Calculated properties

r2SCAN+rVV10 predicts that αII-VO(PO4) (for T = 300 K) has a lattice thermal conductivity (a) of 13 W/(m K), a lattice thermal conductivity (b) of 13 W/(m K) and a lattice thermal conductivity (c) of 3.9 W/(m K).